Simulation summary

Compound; System; Theory; Remark; Initial-state O 1s core-level shift (CLS) from the mean O binding energy in the defect-free film [eV]
amorphous InGaZnO4 generated with a cooling rate of 3 K/ps; O atom (neighbours Ga at 1.84 Å (which has 4 O), Ga at 1.97 Å (5 O), In at 2.15 Å (6 O)), pristine structure from quench run 8; r2SCAN; "not checked against measurements; a learned potential made the glass"; -0.57